First-principles data

## oxygen vacancy near the Al2SiO5/GaN(0001) interface, 2.4 Å into the amorphous Al2SiO5 from interface 1, the Ga face, (0001), of GaN against Al2SiO5, total charge 0, reaction: Si-Si + H2 → Si-H + H-Si
r²SCAN + harmonic transition-state theory results
remark: one path at one site in one model; only H's modes are counted; no tunnelling; not checked against measurements
kinetic isotope effect on the reverse rate, hydrogen over deuterium (at 125 °C): 4.2
kinetic isotope effect on the reverse rate, hydrogen over deuterium (at 400 °C): 2.4

## a Ge dangling bond (backed by three Si) near the interface of SiO2 on relaxed Si0.75Ge0.25(001), 0.5 Å into the Si0.75Ge0.25 from interface 2, total charge 0, reaction: Ge• + H2O → Ge-OH + H
HISS results
remark: one path at one site in one model; the released atom ends up bonded, not free; an end point may not be fully relaxed; not checked against measurements
reverse barrier: 0.87 eV

## aqueous oxidation of the Ge-Si bond of Ge(OH)2-Si on an edge of a ten-atom cage cut from silicon and capped with H, as on a (100) face, with Si elsewhere (a cluster model of SiGe) by H2O2, 3 further explicit waters, etchant at 1 mol/L, multistep oxidation
PBE0-D3(BJ)/SMD//B3LYP-D4 results
remark: this method missed its lab check
Gibbs energy of the reactant complex relative to the separated reactants (25 °C): 10.2 kJ/mol
Gibbs energy of the first transition state relative to the separated reactants (Si-O forms and 2 H transfers, 25 °C): 73.0 kJ/mol
Gibbs energy of the first intermediate relative to the separated reactants (with the bond whole, 25 °C): 58.7 kJ/mol
Gibbs energy of the second intermediate relative to the separated reactants (with the bond broken and nothing in its place, 25 °C): 53.4 kJ/mol
Gibbs energy of the third transition state relative to the separated reactants (Ge-O forms, O-O breaks and 2 H transfers, 25 °C): 79.5 kJ/mol
Gibbs energy of the product complex relative to the separated reactants (25 °C): -401.0 kJ/mol

## quartz (SiO2) (P3_221), Hg_Si center, charge +1, spin 3/2, about C1 symmetry, nucleus: O with 1 Si at 1.62 Å and 1 Hg at 1.93 Å, 2.97 Å from the atom with the most spin
DD-PBE0 on HSE06 geometries results
remark: a lower, rearranged state exists; the ground state is unsure
isotropic ¹⁷O hyperfine coupling a: -4.88 MHz
axial ¹⁷O hyperfine coupling b (A∥ = a + 2b): -2.99 MHz
quadrupole coupling eQVzz/h of ¹⁷O: -7.32 MHz
net spin on the atom (in its Voronoi cell): 0.049 electrons

## the reaction NiCp(NO)* → Ni(NO)* + (Cp)* on Ni-terminated δ-Ni2Si(100) (axes b < a < c) precovered with 22.9 Ni per nm², 1.05 nm² cell
rev-vdW-DF2 results
remark: this method missed its lab check on clean surfaces' barriers; the saddle has no imaginary mode on a rigid slab; the clean surface was searched harder than the layer
energy of the transition state less that on the clean surface, both relative to the gas: -1.76 eV

## SiH2(NHtBu)2 adsorbed on bare wurtzite ZnO(10-10), coverage 0.54 per nm², intact
r²SCAN+rVV10 results
remark: not checked against measurements; at best metastable, as a reacted form is lower in r2SCAN+rVV10
adsorption energy (negative if bound): -3.04 eV

## amorphous indium gallium oxide with an atomic In:Ga ratio of 1:2, O atom (bonded to 3 Ga; 3.38 Å from the defect) at an O vacancy (charge +2; the missing O was bonded to 1 In and 2 Ga; nearest metals Ga at 2.0 Å, Ga at 2.3 Å, In at 2.5 Å, Ga at 2.9 Å and Ga at 3.1 Å)
LAK on r²SCAN geometries results
remark: such values missed their lab check; a learned potential made the glass
quadrupole coupling C_Q of ¹⁷O: 5.09 MHz

## m-HfO2(001) on a-SiO2, O atom (bonded to 1 Si at 1.60 Å and 1 Hf at 2.00 Å with an angle of 129°; 8.1 Å from the defect's centre; 0.9 Å into the amorphous SiO2 from the other interface) at interstitial H (charge -1; 4.7 Å into the amorphous SiO2 from the interface) in a stack
r²SCAN ΔSCF on HSE06 geometries results
remark: atoms' shifts narrowly missed their lab check; one small model of the interface; includes this model's interface dipole
core-level O 1s binding-energy shift (relative to the mean line inside the monoclinic HfO2 without the defect): -0.08 eV

## alpha-Al2O3 (R-3c), Zn on Al's site next to a vacancy of Al, charge -1, spin 3/2, about C1 symmetry, nucleus: O with 3 Al at 1.87 to 1.94 Å, with the most spin
DFT-HSE06 results
remark: the ground state is unsure
net p spin on the atom (in its PAW sphere): 0.641 electrons

## ZrSiO4 (I4_1/amd), Va_O-Va_Zr, charge 0, atom: O with 1 O at 1.49 Å and 1 Si at 1.70 Å, 1.9 Å from the defect
DFT-r2SCAN results
Bader charge of O (ground state): -0.79 e
change in the Bader charge of O (from the perfect crystal): 0.69 e

## a-GeSe2, reaction Se-Se + H2S → Se-SH + H-Se of one molecule with one Se-Se bond, at one 2.34 Å bond picked for a low transition state, with the attacked Se bonded to 1 Se and 1 Ge, and the leaving Se to 1 Se and 1 Ge at an angle of 102° to the bond
r²SCAN on r²SCAN+rVV10 geometries results
remark: the same calculation in r2SCAN+rVV10 missed its lab check on reaction energies; a learned potential made the glass
reaction energy (from the free gas and the empty glass, negative if favourable): 0.97 eV

## amorphous phase of In-Ga-Zn-O with 1:3:2 cation stoichiometry, H atom (neighbours Ga at 1.75 Å (which has 4 O), Zn at 1.81 Å (4 O); nearest O at 2.45 and 2.62 Å) at interstitial H (charge -1; as H on metal; nearest metals Ga at 1.8 Å, Zn at 1.8 Å, Zn at 2.8 Å, In at 2.9 Å and Ga at 3.1 Å)
HSE06 on r²SCAN geometries results
remark: such values missed their lab check, which had only other elements; a learned potential made the glass; usually not the lowest form at this charge
quadrupole coupling C_Q of ²H: 0.035 MHz
field-gradient asymmetry η: 0.81